Q: What does r2SCAN meta-GGA give for LaCe<sub>2</sub>Fe<sub>3</sub>Ge<sub>9</sub> (Fmm2, orthorhombic) (+0.5% (001) biaxial strain)?
A: The distance from Ge to its farthest first-shell neighbor is 2.341 angstrom and the out-of-plane strain ε<sub>⊥</sub> for the (001) orientation is -0.391 %.

Q: What does r2SCAN+rVV10 give for Ti2CoNiSi2 (R3m)?
A: The volume per atom is 14.4 Å3/atom.

Task: estimate the SevenNet-l3i5 (machine-learned potential) result for Fe<sub>6</sub>GaSi (P-6m2, hexagonal).
Answer: incompressibility 130 GPa

Q: What does DFT (PBEsol) give for Au3Ge (I4/mmm)?
A: The incompressibility is 142 GPa.

Task: estimate the r2SCAN meta-GGA result for Sc<sub>2</sub>NbVO<sub>8</sub> (Amm2, orthorhombic).
Answer: theoretical minimum vertical band gap 3.650 eV

Q: What does r2SCAN meta-GGA give for Zn<sub>4</sub>Pd<sub>6</sub>SnPb (C2/m, monoclinic)?
A: The DOS within ~0.4 eV of E<sub>F</sub> is 0.368 states/eV per atom.

Task: estimate the MACE-MPA-0 (machine-learned potential) result for HfSeBr<sub>2</sub> (R3m, rhombohedral) (remark: doubtful: the cell is unstable against strain in DFT).
Answer: elastic stiffness constant C<sub>11</sub> 16.13 GPa, elastic stiffness constant C<sub>12</sub> 69.25 GPa, elastic stiffness constant C<sub>13</sub> 17.81 GPa, elastic stiffness constant C<sub>33</sub> 15.34 GPa and elastic stiffness constant C<sub>44</sub> 11.99 GPa

Task: estimate the r2SCAN50 result for Ag2CdSnSe2Te2 (C2).
Answer: theoretical band gap 2.96 eV

Task: estimate the HISS result for In<sub>5</sub>SiS<sub>4</sub> (I4/m, tetragonal) (remark: doubtful: this method may have relaxed the cell to another structure than the given one).
Answer: DOS within ~0.2 eV of E<sub>F</sub> 0.155 states/eV per atom

Q: What does r2SCAN+D3(BJ) give for ordered HfTaTe<sub>0.25</sub>Se<sub>0.75</sub> (I4mm, tetragonal)?
A: The elastic stiffness constant C<sub>44</sub> is 32.80 GPa, the isotropic Poisson ratio (VRH) is 0.207, the longitudinal sound velocity v<sub>l</sub> (polycrystalline) is 3.319 km s⁻¹, the transverse elastic wave velocity in the polycrystal is 2.016 km s⁻¹ and the Debye temperature derived from elastic moduli is 241.8 K.

Q: What does SevenNet-0 (machine-learned potential) give for ordered Ba<sub>0.5</sub>Sr<sub>0.5</sub>SeO<sub>4</sub> (P-3m1, trigonal)?
A: The lowest zone-center optical phonon frequency (negative if imaginary) is -41.19 1/cm.

Task: estimate the SCAN+rVV10 result for Fr2PdF6 (Fm-3m).
Answer: enthalpy of formation -2.39 eV/atom

Task: estimate the HSEsol result for MoCr<sub>4</sub>In (F-43m, cubic).
Answer: isotropic Poisson ratio (VRH) 0.315, longitudinal sound velocity v<sub>l</sub> (polycrystalline) 6.703 km s⁻¹, transverse elastic wave velocity in the polycrystal 3.482 km s⁻¹ and Debye temperature derived from elastic moduli 495.3 K

Q: What does DFT (PBEsol) give for β-cristobalite SiO<sub>2</sub> (I-42d, tetragonal) (ε<sub>biax</sub> = +2.4% in the (100) plane, all other strains zero) (remark: doubtful: two programs disagree under PBEsol)?
A: The hole eff. mass (directional harmonic avg.) is 3.263 mₑ.

Task: estimate the PET-OMat-S (machine-learned potential) result for TiMnPdCd (Pmmm, orthorhombic) (+0.75% (010) biaxial strain) (remark: doubtful: it relaxed to a cell whose proportions differ from the given one's by over 8%).
Answer: volume per atom 16.0 Å3/atom

Task: estimate the SevenNet-0 (machine-learned potential) result for Ba1 Ga6 Ru1 (P4/mmm, tetragonal).
Answer: enthalpy of formation -0.37 eV/atom

Task: estimate the DFT (PBEsol) result for SnS<sub>2</sub> (Fd-3m, cubic) (at a pressure of 2 GPa).
Answer: hole eff. mass (directional harmonic avg.) 0.731 mₑ

Task: estimate the HSE06 hybrid DFT result for Rb<sub>2</sub>Se<sub>5</sub> (C2/m, monoclinic).
Answer: enthalpy of formation -0.62 eV/atom

Q: What does r2SCAN+rVV10 give for PbSiC<sub>2</sub> (Pmm2, orthorhombic) (at a pressure of 1 GPa)?
A: The distance from Pb to its farthest first-shell neighbor is 2.667 angstrom and the volume strain ε<sub>V</sub> is -1.996 %.

Q: What does DFT (PBEsol) give for Fe<sub>8</sub>Au (Immm, orthorhombic) (without spin polarization) (remark: doubtful: the cells may differ in a second way, such as a distortion that only some of them made, so their differences needn't come from the stated change)?
A: The volume per atom is 10.7 Å3/atom.

Q: What does HSE06 hybrid DFT give for La<sub>2</sub>ZrN<sub>2</sub>Se<sub>2</sub> (I4/mmm, tetragonal)?
A: The theoretical minimum vertical band gap is 1.557 eV.

Task: estimate the r2SCAN+rVV10 result for FeNb2S6 (Cm) (-0.8% uniaxial strain along [010]) (remark: doubtful).
Answer: hole eff. mass (directional harmonic avg.) 3.433 mₑ

Q: What does DFT (PBEsol) give for ordered CsMg<sub>0.5</sub>Cd<sub>0.5</sub>AgS<sub>2</sub> (C222, orthorhombic)?
A: The strong-absorption edge at α = 10 × 10⁴ cm⁻¹ is 3.113 eV, the optical reflectance for 589 nm light is 19.53 %, the 589 nm refractive index is 2.583, the imaginary refractive index (589 nm) is 0.001, the 193 nm refractive index is 1.719 and the imaginary refractive index (193 nm) is 1.503.

Task: estimate the HSE06 hybrid DFT result for Ba<sub>2</sub>SrInO (P4/mmm, tetragonal).
Answer: elastic stiffness constant C<sub>33</sub> 63.16 GPa, elastic stiffness constant C<sub>44</sub> 28.40 GPa, isotropic Poisson ratio (VRH) 0.241, longitudinal sound velocity v<sub>l</sub> (polycrystalline) 3.485 km s⁻¹, transverse elastic wave velocity in the polycrystal 2.035 km s⁻¹ and Debye temperature derived from elastic moduli 211.9 K